Simulation summary

r²SCAN, with independent particles gives Hf4Pd3Se in Amm2 a film k at 248 nm of 2.27 and a film RI at 248 nm of 2.23.
r²SCAN+rVV10 with the gap of HSE06, with independent particles predicts that chalcopyrite LiAlTe2 has a film k at 248 nm of 1.50 and a film RI at 248 nm of 3.40.
r²SCAN with the gap of HSE06, with independent particles predicts that Ba2BiAlSe5 in Pnma has a film k at 248 nm of 1.26 and a film RI at 248 nm of 2.61.
r²SCAN with the gap of HSE06, with independent particles predicts that BaCa2SbN in P6_3/mmc has a film k at 248 nm of 2.30 and a film RI at 248 nm of 2.20.